{"compound": "hexagonal tantalum chromium gallium carbide TaCrGaC", "space_group": "P-6m2, No. 187", "system": "W dopant on a Ta site, 1-in-8 replacement", "method": "hybrid DFT (HSE06)", "substitution energy [eV]": 1.15}
{"compound": "HfPdSb", "space_group": "Pnma", "system": "(010) surface, 6.5 Å film", "method": "DFT (PBEsol)", "workfunction [eV]": 4.24}
{"compound": "orthorhombic Sr4STe2Se", "space_group": "Cmmm, No. 65", "method": "hybrid DFT (HSE06)", "lattice parameter a [Å]": 9.123, "unit cell dimension b [Å]": 12.90, "c [Å]": 4.560, "theoretical density [g cm⁻³]": 4.434, "mean nearest-neighbour (NN) spacing [Å]": 3.203, "mean separation ⟨d⟩ between selenium and its 6 closest neighbors [Å]": 3.263}
{"compound": "CsNaZnS2", "system": "(001) film, about 8 Å thick (on the ordered crystal's own axes)", "method": "DFT (PBEsol)", "ionization potential [eV]": 4.37}
{"compound": "InGaN2", "space_group": "Pc", "system": "As substituting for N (site 3 of 4), 1 in 16", "method": "DFT (PBEsol)", "substitution energy [eV]": 1.65}
{"compound": "monoclinic scandium oxide Sc6O5", "space_group": "C2/m, No. 12", "system": "(010) surface plane, 14.1-Å-thick slab", "method": "DFT (r2SCAN)", "specific surface energy [J m-2]": 1.62}
{"compound": "cubic magnesium zirconium nitride MgZr3N", "space_group": "Pm-3m, No. 221", "system": "Bi dopant on a Zr site, 1-in-24 replacement", "method": "DFT (r2SCAN)", "density of states within about 0.4 eV of the Fermi energy [states/eV per atom]": 0.589}
{"compound": "CaScAuTe3", "space_group": "P21/m", "system": "Pb substituting for Sc, 1 in 4", "method": "DFT (PBEsol)", "lattice parameter a [Å]": 8.125, "unit cell dimension b [Å]": 4.159, "c [Å]": 9.948, "mean dopant–neighbour distance over the 8 closest atoms [Å]": 3.254, "change in average atomic volume [%]": 4.233}
{"compound": "tetragonal intermetallic Ti3Ru2Cu", "space_group": "P4/mmm, No. 123", "system": "Pd dopant on a Cu site, 1-in-4 replacement", "method": "r²SCAN+rVV10", "density of states within about 0.4 eV of the Fermi energy [states/eV per atom]": 0.611}
{"compound": "tetragonal intermetallic RhCo2Al3", "space_group": "P4/mmm, No. 123", "system": "neutral Rh vacancy, supercell size: 24 atoms", "method": "DFT (PBEsol)", "density of states within about 0.4 eV of the Fermi energy [states/eV per atom]": 0.481, "spin polarization P close to the Fermi level [%]": 6.59, "net spin magnetization integrated over the cell [μ_B]": 1.048, "largest single-site spin moment (m_max) [μ_B]": 0.185}
{"compound": "epsilon1-Cu3Ge", "space_group": "Pmmn, No. 59", "system": "(100) surface plane, 10.4-Å-thick slab", "method": "r²SCAN+D3(BJ)", "workfunction [eV]": 4.80, "experiment": "Cu3Ge (ε1 (orthorhombic), Pmmn): work function = 4.47 eV (film, epitaxial on c-plane sapphire, twinned, average over surface, KPFM)"}
{"compound": "tetragonal U2SbN2", "space_group": "I4/mmm, No. 139", "system": "(101) surface plane, 7.3-Å-thick slab", "method": "hybrid DFT (HSE06)", "remark": "doubtful", "conduction band minimum below the vacuum level [eV]": 2.27}